Simulation summary

Compound & Space group & Case & Functional & Remark & Electron work function [eV] \\
\hline
SrAgIn₂Sn & I4mm & (100) surface, 4.6 Å thick & r2SCAN & - & 3.97 \\
Mg₂AuAg & Fm3̄m & (110) surface, 18.5 Å thick & MS-PBEl & - & 4.04 \\
LaZn₂GaAl & Imm2 & (010) surface, 10.5 Å thick & HSE06 & - & 3.80 \\
CaAg₂GeSi & I4mm & (100) surface, 6.4 Å thick & PBEsol & - & 4.08 \\
LaN₂ & C2/c & (010) surface, 6.1 Å thick & r2SCAN & - & 2.24 \\
LaRhNiGa₂ & P4/nmm & (100) surface, 6.4 Å thick & PBEsol & - & 3.82 \\
MgRuCoGe & F4̄3m & (110) surface, 6.3 Å thick & r2SCAN & doubtful: the cells may be in different spin or electronic states, so their differences needn't come from the stated change & 4.14 \\
Sc₄Ru₃Ga & R3̄m & (101̄0) surface, 3.9 Å thick & r2SCAN & - & 3.09 \\
Rh₅Pt₃ & P4/mmm & (110) surface, 7.7 Å thick & optB88-vdW & - & 5.64 \\
VNi₃ & - & (101̄0) thin film, ~8 Å thick, outermost Ni replaced by Pd & HSEsol & - & 5.12 \\
UCuSb₂ & P4/nmm & (101) surface, 7.8 Å thick & BEEF-vdW & - & 4.58 \\
SrPdMnGe₂ & I4̄m2 & (100) surface, 6.4 Å thick & HSE06 & - & 3.54 \\
Mg₅Rh₆Cu & Immm & (001) surface, 6.5 Å thick & HSE06 & - & 4.46 \\
Ta₂WMo₂S₁₀ & - & neutral tungsten-on-tantalum antisite defect (site 1 of 2) in a sheet, 30-atom host supercell & r2SCAN & - & 5.97 \\
Hf5Se6Te4 & - & Br substituting for Te (site 3 of 4) in a sheet, 1 in 8 & HSE06 & - & 4.63 \\
ZrNbSi & Pnma & (010) surface, 7.2 Å thick & PBEsol & - & 3.62 \\